{"compound": "Mg₂AsCl", "space_group": "P3m1, No. 156", "method": "DFT-PBEsol", "volume [Å³ per atom]": 22.9}
{"compound": "HfTa₃Cr₂C₆", "space_group": "C2, No. 5", "system": "no spin", "method": "DFT-r2SCAN", "density of states within about 0.4 eV of the Fermi level [states/eV per atom]": 0.622}